monoclinic CoIr$_3$ (space group C2/m)
functional: DFT (r2SCAN)
slope of ln(magnetic moment) vs. ln(volume): 1.10
modulus of hydrostatic compression: 319 GPa

monoclinic Fe$_2$O(PO$_4$) (space group C2/c)
functional: r²SCAN+U
slope of ln(magnetic moment) vs. ln(volume): 0.06
modulus of hydrostatic compression: 163 GPa

tetragonal FeCoGa (space group I4mm)
functional: DFT (r2SCAN)
slope of ln(magnetic moment) vs. ln(volume): 0.64
modulus of hydrostatic compression: 156 GPa

triclinic CrSn$_2$V$_3$(PO$_4$)$_6$ (space group P1)
functional: r²SCAN+U
slope of ln(magnetic moment) vs. ln(volume): 0.03
modulus of hydrostatic compression: 52.3 GPa

hexagonal La$_7$Ga$_3$ (space group P6$_3$mc)
functional: DFT (r2SCAN)
slope of ln(magnetic moment) vs. ln(volume): 1.68
modulus of hydrostatic compression: 31.1 GPa

cubic MnNiRuGa (space group F-43m)
functional: DFT (r2SCAN)
slope of ln(magnetic moment) vs. ln(volume): 0.53
modulus of hydrostatic compression: 192 GPa

orthorhombic Ba$_2$NiPdO$_5$ (space group Cmc2$_1$)
functional: r²SCAN+U
slope of ln(magnetic moment) vs. ln(volume): 0.18
modulus of hydrostatic compression: 80.7 GPa

tetragonal Sc$_5$Zn$_4$In (space group P4/mmm)
functional: DFT (r2SCAN)
slope of ln(magnetic moment) vs. ln(volume): 0.71
modulus of hydrostatic compression: 80.2 GPa

tetragonal ScMnCu$_4$Ga$_2$ (space group P4/mmm)
functional: DFT (r2SCAN)
slope of ln(magnetic moment) vs. ln(volume): 0.40
modulus of hydrostatic compression: 121 GPa

ThCo2Ge2 (space group I4/mmm)
functional: DFT (r2SCAN)
slope of ln(magnetic moment) vs. ln(volume): 1.46
modulus of hydrostatic compression: 143 GPa

tetragonal Ti$_2$CoGa (space group P4/mmm)
functional: DFT (r2SCAN)
slope of ln(magnetic moment) vs. ln(volume): 0.45
modulus of hydrostatic compression: 143 GPa

orthorhombic La$_5$Sn$_2$Ge (space group Pbam)
functional: DFT (r2SCAN)
slope of ln(magnetic moment) vs. ln(volume): 0.52
modulus of hydrostatic compression: 47.8 GPa